At the HSE06 + a hydrogenic model with r2SCAN's band mass level, the lithium interstitial in BiSbTe3 in #10 (ordered alloy) (remark: an unsure finite-size correction; a lower state may be missing; spin-orbit coupling matters here, and is left out; this method missed its lab check) shows a (1+/0) charge transition level above the VBM of 0.63 eV and a (1+/0) charge transition level below the CBM of 0.00 eV.

At the r2SCAN+rVV10 level, an isolated slab with 8 metal-atom layers built from bulk ferroelectric Pca21 HfO2 in the (101) orientation (polar c axis, +1.5% in-plane biaxial strain, unpassivated) (remark: this method missed its lab check; it may have no barrier to the lower form; only metastable) shows an expansion (+) or contraction (−) of the 3–4 cation layer spacing relative to bulk (numbering starts at the face the polarization points toward) of -7.0 %, an expansion (+) or contraction (−) of the 5–6 cation layer spacing relative to bulk (numbering starts at the face the polarization points toward) of -1.7 % and an expansion (+) or contraction (−) of the 6–7 cation layer spacing relative to bulk (numbering starts at the face the polarization points toward) of 13.8 %.

According to HSE06 ΔSCF, an O atom (bonded to 1 H at 0.97 Å, 1 Zn at 2.02 Å, 1 In at 2.18 Å and 1 Hf at 2.30 Å; bonded to the added H; 0.1 Å into the amorphous InGa3Zn2O8 from the interface) at a Ga vacancy with added H (charge +1; spin moment 1 μB; 1.4 Å into the amorphous InGa3Zn2O8 from the interface) in a stack of amorphous HfO2 film on amorphous InGa3Zn2O8 (remark: atoms' shifts narrowly missed their lab check; one small model of the interface; the mean of any spin-split line; includes a wider rearrangement of the stack; atoms move off their sites; the passivant doesn't stay bonded at the defect) has a core-level shift (CLS) of O 1s from its mean binding energy inside the pristine (defect-free) amorphous InGa3Zn2O8 of 1.55 eV.

At the HSE06 level, substitutional platinum on the silicon site in 3C-carborundum (total spin moment of 2 μB in the 0 charge state and 3 μB in the -1 charge state) (remark: the spin is unsure; such energies were too low in their lab check) shows a vertical emission energy for radiative capture of an electron by the defect in charge state 0 of 0.19 eV, a vertical optical ionization energy, electron to the conduction band, initial charge state -1 of 0.78 eV, a vertical luminescence energy for valence-band hole capture, initial defect charge -1 of 1.45 eV and a vertical valence-band-to-defect transition energy, initial charge 0 of 2.04 eV.

According to PBE0-D3(BJ)/SMD//B3LYP-D4 with 12 explicit outer waters, the aqueous complexation reaction [Ce(H2O)8]³⁺ + NCS⁻ = [Ce(NCS)(H2O)7]²⁺ + H2O (ligand, in any protonation state: thiocyanate) (remark: the same calculation in ωB97M-V/SMD missed its lab check; the method's mean absolute error on like measurements is 3.3 log units) has a log stability constant (log₁₀ K) at 25 °C of 2.0.

At the r2SCAN level, a Zn atom (bonded to 4 O; 3.24 Å from the defect) at interstitial H (charge -1; as a hydroxyl; nearest metals Zn at 2.2 Å, Zn at 2.5 Å, Ga at 2.7 Å, Ga at 2.8 Å and Ga at 3.0 Å) in amorphous gallium-zinc oxide (1:1 Ga:Zn) (remark: such values missed their lab check; a learned potential made the glass; metals trap two of the electrons) shows a zinc-67 quadrupolar coupling C_Q of 21.8 MHz and an asymmetry parameter of the nuclear quadrupole interaction of 0.75.

At the RPBE//rev-vdW-DF2 level, the decomposition of surface-bound CHCC(O)CHCHCC to surface-bound CHCCCHCHCC and oxygen adatom on Rh(100) shows an intrinsic activation energy of the surface step, from the adsorbed reactant of 1.34 eV.

According to HSE06-D3(BJ)//r2SCAN+rVV10, the reaction CCl4(g) → CCl3* + Cl* (dissociative adsorption; CCl3 goes to the As atom and Cl to the Ga atom) at two bonded surface atoms (bare Ga and bare As) on clean (110) surface of GaAs (surface cell area 1.35 nm²) (remark: r2SCAN+rVV10 missed its lab check on barriers) has a surface reaction barrier from the adsorbed reactant, E_act of 0.73 eV, an apparent barrier referenced to separated reactants of 0.16 eV, a reverse activation energy of 2.47 eV and an overall energy barrier (largest rise from any state to a later one) of 0.73 eV.

According to r2SCAN+rVV10, single Sc atom on free-standing ML 1H-MoTe2 with one empty Te column (as adsorbed) (remark: this method missed its lab check) has an out-of-plane distance from the centre plane of the sheet of 2.02 Å.

According to r2SCAN with semicore states, a Zn atom (bonded to 4 O at 1.89 to 2.09 Å) in a-In–Ga–Zn–O with cation ratio In:Ga:Zn = 1:4:1 (pristine, quenched model 8) (remark: such values missed their lab check; a learned potential made the glass) has a zinc-67 quadrupolar coupling C_Q of 23.9 MHz.

At the RPBE//r2SCAN+rVV10 level, the etch reaction MnCl2(s) + 2 CH3SH(g) → Mn(SCH3)2(g) + 2 HCl(g) of bulk MnCl2 in R-3m (remark: only r2SCAN+rVV10 has a lab check's verdict) shows an energy of the overall reaction per atom removed of 2.22 eV.

At the rev-vdW-DF2 level, AlH(CH3)2(ads) on (Al,Co)-terminated CoAl(110) with CH3(ads) already present at 6.6 nm⁻² (0.91 nm² surface supercell) (remark: the layer rearranges into a higher form than its reference, and a lower one may exist) shows a net QTAIM charge on the adsorbate of 0.16 e, a ΔWF on adsorption of 0.23 eV and a harmonic ν_max of the adsorbate of 2999 cm^-1.

At the DLPNO-CCSD(T)/CBS//B3LYP-D4 plus ωB97M-V/SMD solvation level, the wet-etch step in which HF in water breaks the Si–Si bond of the SiH3-SiH3 model of silicon (without additional explicit water molecules, etchant 1 mol L⁻¹, direct path (no adduct)) (remark: this method missed its lab check) shows a ΔG(separated reactants → reactant complex) at 25 °C of 17.2 kJ mol⁻¹, a ΔG(TS) relative to separated reactants (Si–F formation, Si–Si scission, H transfer, 25 °C) of 200.9 kJ mol⁻¹ and a ΔG of the product complex vs. separated reactants (25 °C) of -87.2 kJ mol⁻¹.

At the r2SCAN level, Rh on Ga's site in wurtzite GaN in P63mc (charge +2, atom: Ga with 4 N at 1.92 to 2.02 Å, 3.2 Å from the defect) shows a QTAIM atomic charge of Ga in the ground state of 1.61 e and a Δq_Bader(Ga) relative to the pristine bulk of 0.00 e.

At the DD-PBE0 on HSE06 geometries level, substitutional carbon on the boron site complexed with substitutional magnesium on the boron site in hexagonal boron nitride (at the measured lattice, charge -1, spin 1/2, about C1 symmetry, nucleus: Mg with 4 N at 1.88 to 2.23 Å, part of the defect, 2.75 Å from the atom with the most spin) (remark: this charge is never the stable one; the isotropic part lacks core polarization) shows an isotropic HFCC of magnesium-25 of -6.30 MHz and an anisotropic ²⁵Mg hyperfine coupling constant b (A∥ = a + 2b) of -0.62 MHz.

According to rev-vdW-DF2, an ordered monolayer of the thiol C10H5F17S (R-SH → RS* + H*, R = 1H,1H,2H,2H-perfluorodecyl, H* on a surface anion) on bare tetragonal SrTiO3(001), TiO2-ended (2.2 molecules per nm², 2 per cell) has a no. of gauche bonds in tails of 1 per cell, an avg. no. of bonds to substrate of 1.5 per molecule, an average S(molecule)–Ti(surface) bond distance of 2.34 Å and a bond distance between the adsorbate F and the surface Ti of 2.45 Å.